Computed values

Cu2GaHoO7Sr2 (Ima2) by DFT-HSE06 (remark: 4f levels left out) -> calculated minimum direct band gap 3.53 eV